According to ωB97X-D3(BJ), the gas-phase insertion reaction of SiF2 with Ti(CH3)Cl3 giving Ti(SiF2CH3)Cl3 has a Ti–C interatomic distance for the bond that reacts in the first reactant of 2.01 Å, a Ti-C Mayer BO (reacting bond, reactant 1) of 1.20 and a Hirshfeld partial charge on the Ti atom of the first reactant of 0.45 e.

At the ωB97X-D3(BJ) level, the gas-phase ligand exchange Ti(CH3)2Cp2 + AlCl3 → Ti(CH3)Cp2Cl + Al(CH3)Cl2 shows a Ti–C interatomic distance for the bond that reacts in the first reactant of 2.14 Å, a Ti-C Mayer BO (reacting bond, reactant 1) of 1.11, a Hirshfeld partial charge on the Ti atom of the first reactant of 0.34 e, a length of the aluminum–chlorine bond that reacts in the second reactant of 2.07 Å, a MBO of the reacting Al–Cl bond in reactant 2 of 1.27 and a Hirshfeld charge of the aluminum atom in the second reactant of 0.54 e.

At the r²SCAN level, the substitutional-interstitial Ti-C pair (Ti on the Al site) in RuAl [Pm-3m, #221] (CsCl structure, 108-atom host supercell) shows a distance between the titanium and carbon atoms in the most energetically favorable arrangement found of 3.39 Å.